SnPbTe2 [No. 123] was studied in RPA@r2SCAN, where its ΔE_mix vs. Fm-3m PbTe and Fm-3m SnTe equals 8.925 meV/atom. Sn3PbTe4 [No. 221] was studied in PBE0 (remark: doubtful: it includes the strain energy of another functional's geometry), where its ΔE_mix vs. Fm-3m PbTe and Fm-3m SnTe equals -21.64 meV/atom.